Computed values

When C trapped at a vacancy of Ir in IrO$_{2}$ (space group P4$_{2}$/mnm) (C next to 3 O) is calculated with DFT-r2SCAN (remark: not checked against measurements), the vacancy trapping energy of interstitial carbon neglecting zero-point energy (positive when trapping is favorable) is 5.37 eV and the vacancy trapping energy of interstitial carbon with zero-point correction (positive when trapping is favorable) is 5.34 eV.
When C trapped at a vacancy of N in Ta$_{4}$N$_{5}$ (space group I4/m) (the lowest of the inequivalent N sites, C next to 5 Ta) is calculated with r2SCAN+rVV10 on rescaled r2SCAN geometries (remark: not checked against measurements), the vacancy trapping energy of interstitial carbon neglecting zero-point energy (positive when trapping is favorable) is 4.57 eV and the vacancy trap binding energy for the carbon interstitial (attraction positive, r2SCAN ZPVE included) is 4.59 eV.
We ran PBEsol on rescaled r2SCAN geometries on C trapped at a vacancy of N in TiAlN$_{2}$ (space group I4$_{1}$/amd) (C next to 3 Al and 3 Ti) (remark: not checked against measurements) and found that its vacancy trapping energy of interstitial carbon neglecting zero-point energy (positive when trapping is favorable) is 6.34 eV and its vacancy trap binding energy for the carbon interstitial (attraction positive, r2SCAN ZPVE included) is 6.36 eV.
We ran RPBE on rescaled r2SCAN geometries on C trapped at a vacancy of Ru in RuO2 (space group P42/mnm) (C next to 3 O) (remark: not checked against measurements; run without spin, though r2SCAN would give the crystal moments) and found that its vacancy trapping energy of interstitial carbon neglecting zero-point energy (positive when trapping is favorable) is 3.69 eV and its vacancy trap binding energy for the carbon interstitial (attraction positive, r2SCAN ZPVE included) is 3.67 eV.